Calculated properties

| Formula | Space group | Functional | Sommerfeld coefficient γ [mJ/(mol K²)] |
|---|---|---|---|
| Sc2TcZn | Fm-3m | PBEsol with the coupling to phonons | 11.00 |